Computed values

pair of neutral Mg and Rb atoms in vacuum, lowest-energy electronic solution found, classical scattering integral over the repulsive part of the pair potential, energy as E_CM by scalar-relativistic PBE0 (remark: not checked against measurements) -> σ_m at 100 eV 3.74 Å², σ_m at 300 eV 2.00 Å², σ_m at 1000 eV 0.972 Å², σ_m at 3000 eV 0.441 Å²
SiO2(101) (α-cristobalite, 4.9 single silanols/nm²), gain peak (mostly the O-H stretch of hydrogen-bonded OH bonded to Si; the 3rd highest in wavenumber of 3 such) in the infrared difference spectrum (after less before, reacting groups only, field normal to the surface, 20 cm-1 line width) of the step O-H* + Si(nPr)(OMe)3 → O-Si(nPr)(OMe)2* + MeOH, computational cell 1.6 nm² in area by r2SCAN+rVV10 (remark: not checked against measurements; the product may have lower forms) -> IR intensity gain per cell, expressed as a single line of equal peak height 250 km/mol
[Co(C4H5O6)(H2O)4]⁺ dissolved in water, octahedral, quartet, ligand bound by 1 alcohol OH and 1 carboxyl O, protonated at alcohol O, carboxyl O and coordinated alcohol O; ligand, in any protonation state: L-tartrate by ωB97M-V/SMD//B3LYP-D4 with no outer waters -> ε_HOMO -10.140 eV, lowest unoccupied MO energy (orbital may be spatially diffuse) 0.476 eV, Gibbs energy of solvation in a continuum solvent -445.2 kJ/mol, molecular dipole moment referenced to the center of mass 22.75 D
InGaZnO4 (space group P2/m), zinc vacancy defect, Ga and Zn ordered in rows, charge -1, spin 1/2, about Cs symmetry, nucleus: O with 1 Zn at 2.02 Å and 3 In at 2.15 to 2.19 Å, 2.71 Å from the atom with the most spin by r2SCAN on HSE06 geometries (remark: this charge is never the stable one; in a test radical the isotropic part was over 25% off the all-electron value) -> ¹⁷O isotropic hyperfine coupling constant -3.46 MHz, b(¹⁷O) in A∥ = a + 2b -11.4 MHz
pair of neutral B and Cr atoms in vacuum, lowest-energy spin-unrestricted solution found by scalar-relativistic r2SCAN -> mean-square total spin ⟨S²⟩ at a distance of 0.35 Å 0.75, mean-square total spin ⟨S²⟩ at a distance of 0.4 Å 0.75, mean-square total spin ⟨S²⟩ at a distance of 0.45 Å 0.75, mean-square total spin ⟨S²⟩ at a distance of 0.5 Å 0.75, mean-square total spin ⟨S²⟩ at a distance of 0.6 Å 3.75, mean-square total spin ⟨S²⟩ at a distance of 0.7 Å 3.76
RuAl (space group Pm-3m), randomly distributed substitutional S on Al sites, defect-to-lattice-site ratio 11.8:100, corresponding to 24% of the aluminum positions by DFT (PBEsol) -> typical nearest-neighbour S–S separation 3.21 Å, typical shortest S–Al distance for each S atom 2.84 Å, typical shortest S–Ru distance for each S atom 2.32 Å, typical nearest-neighbour Al–Al separation 2.87 Å, typical shortest Al–Ru distance for each Al atom 2.51 Å, typical nearest-neighbour Ru–Ru separation 2.86 Å
orthorhombic Ni3Sb, (111) top surface, current along [10-1], single crystal, fully diffuse surfaces, setting with a < b by r2SCAN + a Boltzmann size-effect model (remark: not checked against measurements; its bulk resistivity comes from a calculation that missed its lab check) -> electrical resistivity at T = 295 K for a square cross-section interconnect line with 5 nm width 26.1 μΩ cm, electrical resistivity at T = 295 K for a square cross-section interconnect line with 10 nm width 17.9 μΩ cm, electrical resistivity at T = 295 K for a square cross-section interconnect line with 20 nm width 13.9 μΩ cm
HfO2(-111) (monoclinic, hydroxylated, 2.3 terminal OH nm⁻² + 2.3 bridging OH nm⁻²), Hf atom (bonded to 4 Cl, and to 2 O of the surface) of intact adsorbed HfCl4, coverage = 0.76/nm2 by PBEsol ΔSCF on r2SCAN+rVV10 geometries (remark: not checked against measurements; partly dissociated, with a bond stretched by over 18%; at best metastable, as a reacted form is lower; a bond of the surface opens; less sure for a transition metal in a compound) -> Hf 4f7/2 chemical shift referenced to the hafnium atom bonded to 4 Cl in the free HfCl4 molecule -2.30 eV
decomposition of surface-bound MoCl2 to surface-bound MoCl and chlorine adatom on Mo(110) by r2SCAN+rVV10//rev-vdW-DF2 (remark: this method puts whole depositions too far uphill) -> ΔE_rxn (species adsorbed separately) -0.01 eV
gaseous [NbF5]2, name: niobium pentafluoride dimer by ωB97M-V//ωB97X-D3(BJ) -> proportion of F 2p character in the vertically ionised molecular orbital 99 %, r_rms of the orbital vacated on vertical ionisation 2.1 Å
adsorbed HBr on Al-terminated Al3Ta(110) by optB88-vdW//rev-vdW-DF2 (remark: the same calculation in rev-vdW-DF2 missed its lab check) -> energy of adsorption (negative = exothermic) -0.33 eV
[Ge(HO2)3(OH)3]²⁻(aq), octahedral, singlet, ligand bound by 3 O, protonated at O ×3; ligand, in any protonation state: peroxide by ωB97M-V/SMD//B3LYP-D4 with no outer waters -> IAO partial charge of Ge 1.62 e, mean q_IAO per HO2 ligand -0.68 e, average net charge per OH⁻ ligand from IAO population analysis -0.53 e, highest IAO charge on any H atom 0.387 e
aqueous [Hg(H2O)6]²⁺ ion, octahedrally coordinated, singlet spin state by B3LYP-D4/C-PCM with no outer waters -> shortest mercury–water bond length 2.402 Å, length of the longest mercury–water bond 2.415 Å
hydroxylated MgO(111) bearing 13.1 bridging OH groups per nm², reaction O-Mg(C5H5)* + H2O → O-Mg(OH)* + CpH (co-reactant's ligand exchange; following O-H* + MgCp2 → O-Mg(C5H5)* + CpH; the grafted Mg is bonded to one O and two OH of the surface), slab model with a 0.91 nm² lateral cell by transition-state theory on r2SCAN+rVV10 (remark: this method missed its lab check on barriers; a lower path may exist; the products lie above the transition state) -> log₁₀ of the first-order rate constant for reaction from the adsorbed state, in s⁻¹, at 300 °C 5.3, log₁₀ of the first-order rate constant for reaction from the adsorbed state, in s⁻¹, at 400 °C 6.5
wet-etch step in which aqueous OH⁻ and N(CH3)4⁺ together break the Ge-Si bond of the SiGe model Ge(SiH3)(OH)2-SiH3, reactants plus 3 explicit H2O, preformed etchant complex conc. 1 M, associative mechanism by ωB97M-V/SMD//B3LYP-D4 (remark: this method missed its lab check) -> G(product complex) − G(separated reactants) at 25 °C -25.6 kJ/mol
fluorinated wurtzite ZnO(0001), with 5.6 bridging F per nm², surface O atom (bonded to 4 Zn; 2.0 Å below the surface's top heavy atom; one of 6 alike) by r2SCAN+rVV10 (remark: the slab has an unscreened polarization field) -> shortest O–Zn bond length 1.93 Å, max. O-Zn bond distance 1.98 Å
gas-phase reaction Rh(EtCp)(cod) + NH3 → Rh(NH2)(cod) + EtCpH, cod: 1,5-cyclooctadiene by transition-state theory on CCSD(T)//PBE0-D3(BJ) (remark: not checked against measurements; the saddle lies below the separated products; the barrier from the reactants' complex may be much higher) -> log10(k′/s⁻¹), with k′ the pseudo-first-order rate constant at 100 Pa co-reactant and 200 °C -15.3, log10(k′/s⁻¹), with k′ the pseudo-first-order rate constant at 100 Pa co-reactant and 300 °C -12.1, log10(k′/s⁻¹), with k′ the pseudo-first-order rate constant at 100 Pa co-reactant and 400 °C -9.9
gaseous benzaldehyde, C atom (bonded to H and 2 C; C-C 1.39 Å), gas phase, single molecule by HSE06 ΔSCF on r2SCAN+rVV10 geometries -> C 1s core-electron binding energy (CEBE) relative to vacuum after calibration to a single measured line 290.80 eV, C 1s chemical shift referenced to the carbon atom bonded to 4 H in the free CH4 molecule -0.04 eV
amorphous Ga-Zn oxide (Ga:Zn = 1:1), Zn atom (bonded to 5 O; to 4 O without the defect; 2.17 Å from the defect) at an O vacancy (charge +2; the missing O was bonded to 1 Ga and 3 Zn; nearest metals Ga at 2.1 Å, Zn at 2.2 Å, Zn at 2.2 Å, Zn at 2.2 Å and Ga at 3.0 Å) by r2SCAN meta-GGA (remark: not checked against measurements; a learned potential made the glass; includes a lasting rearrangement of the glass; without the cell's charged background, about 0.2 eV higher per unit of positive charge; with the core hole its sign may differ) -> initial-state Zn 1s core-level binding energy shift relative to the Zn average in the defect-free film -0.11 eV, change in the atom's initial-state Zn 1s binding energy on introducing the defect -0.23 eV
the aqueous half-reaction [MnF4(H2O)2]⁻ + e⁻ ⇌ [MnF4]²⁻ + 2 H2O by r2SCAN-D4/SMD//B3LYP-D4 with no outer waters and a literature proton hydration energy (remark: the same calculation in ωB97M-V/SMD missed its lab check; the method's mean absolute error on like measurements is 0.26 V) -> E⁰ vs. standard hydrogen electrode -0.67 V
reaction Ti(N(CH3)2)* + H* → Ti* + HN(CH3)2* on Si-terminated C49-TiSi2(021) (axes a < c < b) by rev-vdW-DF2 (remark: this method missed its lab check) -> E_a relative to separately adsorbed reactants 2.02 eV
non-crystalline Si3N4 with 4.3 surface NH2 and 4.3 surface NH per square nanometer, reaction [CHO2]* + HfCl4 → Cl* + [CHO2]HfCl3 at a full inhibitor layer of HCOOH (bound by HCOOH + NH2* → CHO2* + NH3; 4.3 per nm²), less one molecule per cell,, 1.16 nm² of surface per supercell by rev-vdW-DF2//r2SCAN+rVV10 (remark: not checked against measurements; an unconfirmed saddle; its edge-sharing tetrahedra may be unusually reactive; one patch of a glass that a learned potential made; the slab has a lower form) -> energy of the transition state with respect to the separated reactants -0.08 eV, activation energy from the adsorbed state 1.21 eV
uncovered (111) face of rhodium, Se atom (bonded to 2 H, and to Rh of the surface) of intact adsorbed H2Se, coverage = 1.01/nm2 by PBEsol ΔSCF on r2SCAN+rVV10 geometries (remark: its lab check passed, but had no case like this; its calibration, in a metal, may not carry over; at best metastable, as a reacted form is lower) -> Fermi-referenced Se 3d5/2 XPS binding energy calibrated to a single measured peak 55.76 eV
Hf_W defect 2.2 Å below the W(110) surface by BEEF-vdW on rescaled rev-vdW-DF2 geometries (remark: the same calculation in rev-vdW-DF2 missed its lab check on pure metals) -> Hf_W defect formation energy with chemical potentials from solid Hf and solid W -0.21 eV, solute segregation energy (zero at the corresponding site 4.4 Å deep, negative where this site is more stable) 0.05 eV
exit-channel complex of the gas-phase ReF6 + Al(CH3)3 → Re(CH3)F5 + Al(CH3)2F ligand exchange, calculated as a doublet by ωB97X-D3(BJ) -> interatomic distance R(Re-F) for the bond cleaved during the reaction 2.12 Å, MBO(Re–F) for the bond broken during the reaction 0.41, interatomic distance R(Al-C) for the bond cleaved during the reaction 4.20 Å, MBO(Al–C) for the bond broken during the reaction 0.00, r_Re–C (bond formed during the reaction) 2.11 Å, Mayer bond order of the new Re–C bond made by the reaction 1.03
pair of neutral H and Br atoms in vacuum, head-on impact, CM-frame energies, lowest electronic state obtained by scalar-relativistic ωB97M-V (remark: not checked against measurements) -> r_min(E = 1 eV) 1.000 Å, r_min(E = 3 eV) 0.950 Å, r_min(E = 10 eV) 0.837 Å, r_min(E = 30 eV) 0.679 Å, r_min(E = 100 eV) 0.4686 Å, r_min(E = 300 eV) 0.298 Å
decomposition of MoN(CO)* to Mo(CO)* + N* on the Mo/N-terminated (001) surface of β-Mo2N by rev-vdW-DF2 (remark: this method missed its lab check; the saddle has no imaginary mode on a rigid slab) -> reaction barrier measured from the adsorbed reactant 0.68 eV
gas-phase reaction Hf(N(CH3)2)3Cp + SiH(NH2)3 → HfH(N(CH3)2)2Cp + Si(NH2)3(N(CH3)2), second reactant: a molecular model of a hydride on nitride; surface modeled: silicon nitride by transition-state theory with Eckart tunneling on PW6B95-D3(BJ)//ωB97X-D3(BJ) (remark: not checked against measurements) -> log₁₀ of the second-order rate constant (cm³ molecule⁻¹ s⁻¹) in the infinite-pressure limit at 100 °C -20.5, log₁₀ of the second-order rate constant (cm³ molecule⁻¹ s⁻¹) in the infinite-pressure limit at 200 °C -20.0, log₁₀ of the second-order rate constant (cm³ molecule⁻¹ s⁻¹) in the infinite-pressure limit at 300 °C -19.6, log₁₀ of the second-order rate constant (cm³ molecule⁻¹ s⁻¹) in the infinite-pressure limit at 400 °C -19.3
PbSnO3 crystallized in a perovskite lattice, SG R3c, relaxed to stress = 0, a_pc ≤ b_pc ≤ c_pc, 1 domain, 0 K, const. strain by DFT (PBEsol) (remark: not checked against measurements; the cell is polar, so this may be a frozen ferroelectric's response) -> secant permittivity along c between ±1 MV/cm 52.3, field-induced polarization at 1 MV/cm along c (stiffer field polarity) 4.10 μC/cm2, volumetric energy density stored at a c-axis bias of 1 MV/cm of the stiffer polarity 1.99 J/cm³, dielectric polarization induced by a c-axis bias of 1 MV/cm of the softer polarity 4.98 μC/cm2, capacitive energy density at a c-axis field of 1 MV/cm (dielectrically softer polarity) 2.58 J/cm³
oxygen-vacancy–hydrogen complex near the interface of an amorphous HfO2 film on amorphous InGaZn4O7, d_int = 0.1 Å (in a-InGaZn4O7, from interface #2) by TASK (remark: one site in one model; shallow levels aren't counted; the passivant doesn't stay bonded at the defect; includes a wider rearrangement of the stack; its depth differs with its charge) -> thermodynamically stable charge state with E_F at the valence band maximum of amorphous InGaZn4O7 3 e, thermodynamically stable charge state for E_F at the a-InGaZn4O7 CBM 1 e
gaseous NiCl, name: nickel monochloride by B2GP-PLYP-D3(BJ)//ωB97X-D3(BJ) (remark: not checked against measurements; spin-contaminated; an electronic state is unsure; not a one-electron transition, so may not be a spectrum's first strong band) -> IE_v 8.75 eV, electron affinity (vertical) 1.61 eV
CoSi2 (space group Fm-3m), W impurity, element-rich limits at μ_i = μ_i(pure element) or where a vacancy formation energy reaches zero, other compounds neglected by r2SCAN meta-GGA (remark: not checked against measurements) -> equilibrium interstitial diffusion activation energy Q in the Co-rich limit, measured from its lowest-energy site 3.61 eV, equilibrium interstitial diffusion activation energy Q in the Si-rich limit, measured from its lowest-energy site 3.15 eV